First-principles data

Ir(111) precovered with 0.25 ML O at fcc hollow sites in a (2×2) arrangement, plus 11.8 adsorbed F per nm², removal of one surface atom as IrF4(g), 1.02 nm² supercell; RPBE//r²SCAN+rVV10 (remark: not checked against measurements; a rebuilt layer, which a real surface needn't reach; an upper bound; r2SCAN+rVV10's magnetism here may be an artefact); lowest removal energy found among the sites, with any ligands supplied by the surface: 0.46 eV
beta-silicon nitride, Mg_{Si}–O_{i} pair, charge -1, spin 1/2, about Cs symmetry, nucleus: N with 2 Si at 1.64 to 1.65 Å and 1 Mg at 1.91 Å, 3.89 Å from the atom with the most spin; hybrid DFT (HSE06); ¹⁴N principal hyperfine coupling constant (smallest in magnitude): 1.34 MHz; intermediate-magnitude principal value of the ¹⁴N hyperfine tensor: 1.34 MHz; largest-magnitude principal value of the ¹⁴N hyperfine tensor: 3.40 MHz; core contribution to A_iso(¹⁴N): -0.55 MHz
amorphous oxide with a metal composition of In:Ga:Zn = 3:2:1, O atom (neighbours Ga at 1.94 Å (which has 5 O), Ga at 2.08 Å (6 O), In at 2.14 Å (6 O), In at 2.29 Å (6 O)), defect-free quenched configuration #5, spectral broadening 1 eV, measured ZnO peak used as the energy calibration standard; r²SCAN with a full core hole (remark: not checked against measurements; a learned potential made the glass); O K-edge absorption intensity at the top of peak 1 of 3 (as a cross section): 1.09 Mb; peak absorption cross section at the oxygen K edge (2nd peak out of 3): 0.94 Mb; maximum cross-section of the 3rd of 3 peaks in the O K-edge absorption spectrum: 1.01 Mb
Co at the Σ9 symmetric tilt GB in fcc Rh with boundary plane (221) and tilt axis [1-10], occupying Rh lattice sites, 1.15 solutes per nm²; DFT (r2SCAN); shortest Co–Rh interatomic distance: 2.42 Å; net atomic charge of the Co solute from Bader analysis: 0.42 e; change in grain boundary normal expansion with respect to the clean boundary: -0.04 Å; local magnetic moment on the Co solute: 2.13 μB
Mo-site W at the symmetric tilt grain boundary with (114) boundary plane and [1-10] tilt axis in C11b MoSi2, replacing the least crowded molybdenum atom, one solute atom for every 0.81 nm²; DFT (r2SCAN) (remark: not checked against measurements); ΔE_seg from a substitutional site in bulk MoSi2 (negative = attractive): 0.08 eV
monoclinic HfO2 [P21/c], La on Hf's site next to W on Hf's site, in its lowest form at each charge; DFT (r2SCAN) (remark: not checked against measurements); (0/+) level relative to the valence band maximum: 2.49 eV; ∂(ε(+1/0) − E_VBM)/∂P: 3 meV/GPa; rate of change with pressure of EC − ET for the (+1/0) level: 2 meV/GPa
C on O's site with added F near the interface of amorphous Al2O3 on amorphous InGaZnO4, 1.2 Å into the amorphous InGaZnO4 from interface 1; DFT (r2SCAN) (remark: one site in one model; includes a wider rearrangement of the stack; not checked against measurements); dissociation energy for release of a free F atom, defect charge q = +4 in both initial and final states: 2.45 eV
amorphous indium zinc oxide with an atomic In:Zn ratio of 5:1, In atom (bonded to 6 O; 3.94 Å from the defect) at interstitial H (charge +1; as a hydroxyl; nearest metals In at 2.6 Å, In at 2.7 Å, In at 2.7 Å, In at 2.8 Å and In at 2.8 Å); DFT (r2SCAN) (remark: not checked against measurements; a learned potential made the glass; without the cell's charged background, about 0.2 eV higher per unit of positive charge; with the core hole its sign may differ); initial-state indium 1s core-electron binding energy minus its mean value in the film without defects: 0.08 eV; defect-induced initial-state shift in the In 1s binding energy of the same atom: -0.01 eV
wurtzite CdS (P6₃mc) in which 2.78% of the Cd sites hold Ga, a dopant density of 5.5×10²⁰ cm⁻³, ordered neutral dopants, r2SCAN+rVV10 lattice parameters of the pristine host, spin-orbit coupling neglected; HSE06 on r²SCAN geometries (remark: not checked against measurements); zone-folding-corrected Fermi velocity ratio vF(doped)/vF(undoped band): 1.01; Fermi-surface spectral weight of the unfolded band: 92 %; Ga-derived fraction of the band at the Fermi level EF: 5.3 %; projected weight of the undoped band on the atom to be replaced, at the Fermi surface: 1.3 %
Ge•(Si₂Ge) dangling bond near the relaxed Si0.5Ge0.5(001)/SiO2 boundary, 0.9 Å into the Si0.5Ge0.5 from interface 1, total charge 0, reaction: Ge• + NH3 → Ge-NH2 + H; RPBE (remark: one path at one site in one model; the bonds that change differ from those named; the released atom ends up bonded, not free; not checked against measurements); reverse reaction barrier: 0.03 eV
the reaction Al(Me-amd)Cl* → Al(Me-amd)* + Cl* on Al/Ru-terminated RuAl(110), Me-amd: N,N'-dimethylacetamidinate; harmonic transition-state theory on RPBE//rev-vdW-DF2; log10 of the forward rate coefficient in s⁻¹ at 200 °C: 13.0; log10 of the forward rate coefficient in s⁻¹ at 300 °C: 13.1; log10 of the forward rate coefficient in s⁻¹ at 400 °C: 13.1; lg(k_rev/s⁻¹) at 300 °C, site-normalised, unit coverages: 10.3
α-cristobalite SiO2(101) with a single-silanol surface concentration of 4.9 × 10¹⁴ cm⁻², reaction O-In(NMe2)2* + H2O → O-In(NMe2)(OH)* + HNMe2 (co-reactant's ligand exchange; following O-H* + In(NMe2)3 → O-In(NMe2)2* + HNMe2; the grafted In is bonded to one O and one OH of the surface), cell area 1.63 nm²; transition-state theory on r²SCAN+rVV10 (remark: this method missed its lab check on barriers; a barrierless path may exist; a lower path may exist; the products lie above the transition state; the starting surface has a lower form); base-10 log of the elementary-step rate constant, in s⁻¹, from the adsorbed initial state at 100 °C: 11.1; base-10 log of the elementary-step rate constant, in s⁻¹, from the adsorbed initial state at 200 °C: 11.5; base-10 log of the elementary-step rate constant, in s⁻¹, from the adsorbed initial state at 300 °C: 11.8; base-10 log of the elementary-step rate constant, in s⁻¹, from the adsorbed initial state at 400 °C: 12.0
Ge(100)-(2×1):H, one H per surface dimer atom, reaction Ge-H* + SiH3(NiPr2) → Ge-NiPr2* + SiH4 (ligand's swap with surface hydrogen), 1.28 nm² supercell; transition-state theory on rev-vdW-DF2//r²SCAN+rVV10 (remark: not checked against measurements); log10[k(100 °C)/s⁻¹], starting from the adsorbed state: -9.8; log10[k(200 °C)/s⁻¹], starting from the adsorbed state: -5.2; log10[k(300 °C)/s⁻¹], starting from the adsorbed state: -2.2; log10[k(400 °C)/s⁻¹], starting from the adsorbed state: -0.1
a shorted capacitor of wurtzite Al0.67Sc0.33N (0001) between Mo(110) electrodes, 8 cation planes thick, ordered alloy with zigzag chains of the rarer cation, bcc Mo strained to fit the film, abrupt single-domain model, with Sc in place of all the outermost cations at its top interface, polarized away from the top interface; RPBE on r²SCAN+rVV10 geometries (remark: not checked against measurements; carriers spilled into the film in r2SCAN+rVV10, so barriers and fields reflect a pinned band edge, not the interface); Ez in the film (+z along the out-of-plane polarization): 10.6 MV/cm
atomic Nb on a single HfS2 sheet (1T polytype, isolated adatom), unreacted with the surface; HSE06+D3(BJ)//r²SCAN+rVV10 (remark: the same calculation in r2SCAN+rVV10 missed its lab check); energy required to remove the adatom from the surface to vacuum as a free atom: 4.68 eV
Si dangling-bond defect of the Si_2O≡Si type near the interface of HfSiO4 on Si(001), 0.6 Å into the Si from interface 2, the lower (001) face of Si against HfSiO4, total charge 0, reaction: Si-H + HF → Si-F + H2; HISS + transition-state theory with a kT/h prefactor (remark: one path at one site in one model; an end point may not be fully relaxed; more than one step, with one saddle converged; HSE06 and r2SCAN have different tops; not checked against measurements); log10(k_rev/s⁻¹) with zero-point energy correction at 125 °C: -10.2; log10(k_rev/s⁻¹) with zero-point energy correction at 400 °C: -0.5
AlN(10-10), with one OH on each top Al and one H on each top N, reaction O-H* + InMe3 → O-InMe2* + CH4 (first ligand exchange), 0.93 nm² cell; transition-state theory on ωB97M-V//r²SCAN+rVV10 (remark: r2SCAN+rVV10 missed its lab check on barriers); log10[k(300 °C)/s⁻¹], starting from the adsorbed state: 7.3; log10[k(400 °C)/s⁻¹], starting from the adsorbed state: 8.1
InAs (F-43m) with Sn on 6.25% of the As sites (1.1×10²¹ cm⁻³), periodic array of neutral dopants, at the undoped r2SCAN+rVV10 lattice, no spin-orbit coupling; TASK on r²SCAN geometries (remark: not checked against measurements; the mass is rough, as the band is strongly mixed); zone-folding-corrected Fermi velocity ratio vF(doped)/vF(undoped band): 1.03
clean (111) surface of Au, reaction SiH4 → SiH3* + H* (dissociative adsorption), 1.16 nm² supercell; r²SCAN+rVV10 (remark: this method missed its lab check on barriers); activation barrier from the adsorbed state: 0.35 eV; ΔETS with reactants at infinite separation as reference: 0.03 eV; activation energy of the reverse reaction: 0.40 eV; overall energy barrier (largest rise from any state to a later one): 0.35 eV
Al2O3(0001) (α phase, clean surface), surface Al atom (bonded to 5 O; 1.5 Å below the adsorbate-free surface's top heavy atom) beside intact adsorbed dicobalt hexacarbonyl tert-butylacetylene, adsorbed at an areal density of 0.73/nm²; HSE06 ΔSCF on r²SCAN+rVV10 geometries (remark: its lab check passed, but had no case like this; its calibration, in a metal, may not carry over; a bond of the surface opens); Al 2p3/2 core-level binding energy (CLBE, from the surface's pre-adsorption vacuum level, aligned to one measured peak): 78.67 eV
Si(110), with one H on each top Si atom, etch step (*Si)(*SiH)2SiH + Br(g) → (*Si)(*SiH)2Si• + HBr(g) (Br• taking H), 1.25 nm² cell; rev-vdW-DF2//r²SCAN+rVV10 (remark: not checked against measurements); desorption energy of the gas-phase product: 0.36 eV
amorphous phase of GeS2, reaction Ge-S + H2 → Ge-H + H-S of one molecule with one Ge-S bond, site selected as typical, Ge–S distance 2.26 Å, first shell of 4 S for the attacked Ge and 2 Ge for the leaving S, Ge–S–Ge = 83°; PBE0-D3(BJ) on r²SCAN+rVV10 geometries (remark: a learned potential made the glass); theoretical HOMO–LUMO gap at Γ of the initial molecule-free cell: 3.29 eV; theoretical zone-center band gap of the supercell with the intact molecule next to the reaction site: 3.27 eV; theoretical transition-state band gap at Γ: 2.75 eV; theoretical Eg (supercell, Γ, product state): 3.26 eV
amorphous phase of Ga2O3, reaction Ga-O + H2S → Ga-SH + H-O of one molecule with one Ga-O bond, site selected as typical, Ga–O distance 1.85 Å, first shell of 5 O for the attacked Ga and 2 Ga for the leaving O, Ga–O–Ga = 126°; r²SCAN+rVV10 (remark: not checked against measurements; a learned potential made the glass; other bonds change too; the search is unsure in glasses with a metal); energy of the molecular precursor state relative to the gas-phase molecule plus the empty glass: 1.46 eV
a free-standing (001) film of 6 cation layers cut from monoclinic (P21/c) ZrO2, 2×1 cell, bare, doped with 1 Si for Zr per 54 Å² cell, dopants in the outermost cation layer; r²SCAN+rVV10 (remark: not checked against measurements); reaction energy for Si doping from alpha-cristobalite, expelling monoclinic-phase ZrO2: -0.764 eV per Si; ΔE_vac(doped) − ΔE_vac(undoped) with ΔE_vac taken as dopant-side face minus far face: -0.24 eV
platinum dialuminide [Fm-3m, #225], unsupported 0.79-nm-thick nanosheet with (100) faces, made, 5-layer slab, Al-terminated on both sides; RPBE on rescaled r²SCAN geometries (remark: not checked against measurements); energy per atom relative to the bulk crystal at 0 K (excess atoms referenced to Al metal): 0.338 eV per atom; surface energy per nominal area at 0 K (excess atoms referenced to Al metal): 1.21 J m⁻²
IrSi [Pnma], interstitial Ag; DFT (r2SCAN) (remark: not checked against measurements; it pushes an atom of Ir off its site); solution energy of Ag relative to bulk Ag: 2.97 eV
wurtzite-type Al0.67Sc0.33N(0001) capacitor with Ti-terminated TiN(111) electrodes at zero bias, 8 cation planes thick, ordered alloy with zigzag chains of the rarer cation, rock-salt TiN strained to fit the film, abrupt single-domain model, polarized from bottom to top, with one N vacancy in the outermost layer at the bottom interface, one per 55 Å², neutral cell, planes counted from the interface that the polarization points away from; r²SCAN+rVV10 (remark: not checked against measurements; the electrode is strained by up to 5.6%); average atoms-in-molecules (AIM) charge per cation in cation layer 7: 2.22 e; average atoms-in-molecules (AIM) charge per cation in cation layer 8: 1.74 e
nickel monosilicide [Pnma, #62], Pt-O complex (substitutional Pt and off-center substitutional O on two Ni sites), MnP prototype, 96 atoms in the defect-free supercell; RPBE on rescaled r²SCAN geometries (remark: not checked against measurements; may include binding to the vacancy beside O; the interaction reaches far, so further shells and periodic images may matter; only an order of magnitude, with no vibrational entropy); common logarithm of the equilibrium pair formation constant at 100 °C (pairs over the product of unbound solutes, each normalised per host atom, at infinite dilution): 2.6; common logarithm of the equilibrium pair formation constant at 400 °C (pairs over the product of unbound solutes, each normalised per host atom, at infinite dilution): 2.0
amorphous In-Ga oxide (In:Ga = 2:1), In atom (bonded to 6 O; to 7 O without the defect; 2.43 Å from the defect) at an O vacancy holding one H (charge +1; as H on metal; the missing O was bonded to 2 In and 2 Ga; nearest metals Ga at 1.8 Å, In at 2.2 Å, Ga at 2.3 Å, In at 2.4 Å and Ga at 3.4 Å); HSE06 on r²SCAN geometries (remark: such values missed their lab check, which had only other elements; a learned potential made the glass; the structure isn't a minimum in HSE06); QCC C_Q for In-115: -286 MHz
(110) face of bare copper, ordered monolayer of the thiol C6H6S (R-SH → RS* + ½ H2, R = phenyl); r²SCAN+rVV10 on rev-vdW-DF2 geometries (remark: not checked against measurements; without the metal adatoms that real thiolates bind; a thicker slab binds a little more weakly; a small difference, which magnifies errors; at one density or more, a ring has leant over, and binds through its carbons); differential reaction energy per molecule from 3.19 to 3.72 molecules/nm² (negative = favorable): -1.3 eV
Sn diffusion along the (10-12)[1-210] symmetric tilt grain boundary in hcp Ru; RPBE (remark: the same calculation in r2SCAN missed its lab check); ΔE_sub of Sn relative to the most stable Sn state there: 0.00 eV; energy of substitutional Sn paired with an Ru-site vacancy, relative to the lowest-energy Sn state there: 0.88 eV
Ag(111) surface carrying 13.9 adsorbed sulfur atoms per nm², with no termination before adsorption, 0.86 nm² supercell; RPBE//r²SCAN+rVV10 (remark: a rebuilt layer, which a real surface needn't reach; r2SCAN+rVV10 missed its lab check on level shifts); electronic work function: 5.06 eV; ΔΦ relative to the unmodified surface: 0.80 eV